First-principles data

Calculations on a surface Mo atom (bonded to 10 Mo, and to O of the adsorbate; 0.1 Å above the adsorbate-free surface's top heavy atom; one of 2 alike) beside intact adsorbed acetylacetone (enol) on pristine Mo(110) (adsorbate coverage of 0.89 per nm²) with r²SCAN ΔSCF on r²SCAN+rVV10 geometries (remark: its lab check passed, but had no case like this) yield a Mo 3d5/2 BE (vs. E_F, one-point calibration to experiment) of 227.91 eV, a Mo 3d5/2 core-level shift with respect to the substrate line of 0.01 eV, an initial-state contribution to the substrate-referenced molybdenum 3d5/2 binding-energy shift of 0.17 eV and a ΔBE_final(Mo 3d5/2) vs. substrate peak of -0.16 eV.